DFT results

| Formula | Case | Method | Remark | Energy of mixing from Sb2S3 and Sb2Se3 as such sheets [meV/atom] |
|---|---|---|---|---|
| Sb4Se5S | sheet | LDA | doubtful: it includes the strain energy of another functional's geometry | -2.949 |